DFT results

Crystal, Space group, Case, Method, Remark, Result
"Ru (0001), bare", -, "reaction C6H6N* + H2O → aniline + OH* at a full inhibitor layer of aniline (bound by aniline → C6H6N* + ½ H2; 1.9 per nm²), 1.57 nm² cell, gas at 10 Pa", transition-state theory on rev-vdW-DF2//r2SCAN+rVV10, r2SCAN+rVV10 missed its lab check on layers' densities and losses, "log10(k_rev/s⁻¹) at 250 °C 12.7; E_a,des of the gaseous product at 250 °C (Arrhenius) 2.70 eV; 250 °C desorption rate constant of the gaseous product, as log10(k/s⁻¹) -6.3; log10 of the reactive sticking coefficient at 250 °C -15.4"
an extra Na atom in amorphous SrTiO3, -, Fermi level at mid-gap, r2SCAN+rVV10 on r2SCAN geometries, not checked against measurements; a learned potential made the glass, energetically favored charge state 1 e
"fluorinated monoclinic HfO2(-111), with 18.3 F per nm²", -, "Al atom (in CH3Al; bonded to C, and to 3 F of the surface) of reacted AlMe3 (split into CH3Al (on F) and C2H6 (with no bond to the surface)), coverage 0.76 per nm²", r2SCAN ΔSCF on r2SCAN+rVV10 geometries, "its lab check passed, but had no case like this; the surface is metastable, as it has a lower form; its calibration, in a metal, may not carry over; other products may be lower", "Al 2p3/2 binding energy (referenced to the vacuum level of the adsorbate-free surface, calibrated to one measured line) 82.49 eV"
gas-phase reaction Al(CH3CH(CH2)CH3)2(MeCp) → Al(CH3CH(CH2)CH3)(MeCp) + CH3CH(CH2)CH3, -, -, r2SCAN+rVV10//PBE0-D3(BJ), not checked against measurements, Δ_rH(298 K) 278.9 kJ mol⁻¹
acetylacetonate adlayer on the Al/Co-terminated CoAl(110) slab, -, "0.91 nm² cell, acac: acetylacetonate", r2SCAN+rVV10//rev-vdW-DF2, not checked against measurements; the program warned about an electronic state; the slab's lower magnetic state isn't used, "average formation energy per adsorbate at a coverage of 2.2 nm⁻², relative to gas-phase CH4, H2O and H2 3.81 eV"
Pca2₁ ZrO2 with 18.8% Ce on the cation sites, -, "stress-free, one quasi-random Zr26Ce6O64 cell, lowest unconstrained path found for polarization reversal in 32 formula units", r2SCAN+rVV10, -, volume per cation at the transition state 35.26 Å3; calculated bandgap (at the transition state) 2.35 eV
8-formula-unit anatase TiO2 cell containing 1 Y_Ti and 1 Cl_O, -, "lowest arrangement found, stress-free, space group P1, the ideal anatase cell's axes a ≤ b", PBEsol, the same calculation in PBEsol on the r2SCAN+rVV10 structure missed its lab check; functionals give different space groups, optical dielectric constant along the a axis 6.06; ε_∞ (E ∥ b) 6.04; electronic (ion-clamped) permittivity along c 5.84
an interstitial O2 molecule in amorphous In-Ga-Zn oxide (In:Ga:Zn = 3:1:2), -, "at a site beside a void where it rests at charge 0 as a triplet O2 molecule, with O bonded to In at 2.59 Å, and O bonded to no metal, Fermi level at the conduction band minimum, against O2 gas", HSE06 (relaxed in HSE06), "a learned potential made the glass; not checked against measurements, and a related check on crystals missed; without dispersion; one site in one model", ΔE_f (charge 0) 1.20 eV; ΔE_f (charge -1) 0.74 eV; ΔE_f (charge -2) 0.56 eV
"loss of one I atom from adsorbed SiH2I to the surface, forming SiH2* and I*, on Si-terminated Mo3Si(110)", -, -, r2SCAN+rVV10//rev-vdW-DF2, not checked against measurements, reaction energy with each species adsorbed separately -0.52 eV
"Al0.75Sc0.25N with 16.7% cation-site In doping in the layered-hexagonal (h-BN-type) phase, layers held planar", -, "stress-free, one quasi-random Al28Sc12In8N48 cell", r2SCAN+rVV10, -, V per cation 22.87 Å3; axial ratio 1.270
zinc-blende BP, F-43m, "Mo on B's site, charge -1", r2SCAN, -, diagonal element of the isotropic on-site force-constant matrix of Mo 29.7 eV/Å²
amorphous SiO2 with a surface OH density of 4.1 nm⁻², -, "loss peak (mostly the O-H stretch of hydrogen-bonded OH bonded to Si) in the infrared difference spectrum (after less before, reacting groups only, field normal to the surface, 20 cm-1 line width) of the step O-H* + (O)2HfCl2* → (O)3HfCl* + HCl (earlier: HfCl4 binds at O-H and loses Cl as HCl, then the grafted group loses Cl as HCl to another O-H), 1.5 nm² cell", r2SCAN+rVV10, "not checked against measurements; one small patch, and a learned potential made the glass; the product may have lower forms", "per-cell reduction in infrared intensity I_IR, from peak height as a single-line equivalent 160 km/mol"
the first intermediate in the aqueous cleavage of the Ge-H bond of GeH(SiH3)(OH)-H (a cluster model of SiGe) by F⁻, -, "3 further explicit waters, etchant at 1 mol/L, associative path; at this point: adduct", B3LYP-D4/C-PCM, -, Ge–H(leaving group) distance 1.534 Å; d(Ge–F) of the new bond 2.197 Å; entering group–reaction centre–leaving group bond angle 84 degrees
an isolated pair of neutral Li and Xe atoms, -, "lowest electronic state found, relative to the separate atoms", scalar-relativistic CCSD(T), "not checked against measurements; less sure, as one determinant describes the pair poorly", interatomic potential energy U(r) at r = 0.1 Å 10757.6 eV
orthorhombic HfSi (hafnium monosilicide), #62, "random distribution of hafnium vacancies, 6.2 per 100 lattice sites, or 12% of the Hf sites, atoms at rest, averaged over directions", LDA + Kubo-Greenwood on PBEsol geometries, "not checked against measurements; spin-orbit coupling, which is left out, would probably raise it", residual resistivity ρ_0 182 uOhm cm; residual resistivity per unit defect concentration 29 μΩ cm per % of sites
amorphous oxide with a metal composition of In:Ga:Zn = 1:1:2, -, "O atom (bonded to 1 In, 1 Ga and 2 Zn at 1.86 to 2.24 Å), defect-free, quenched sample 5", HSE06 on r2SCAN geometries, such values missed their lab check; a learned potential made the glass, ¹⁷O NMR quadrupolar coupling parameter C_Q 3.61 MHz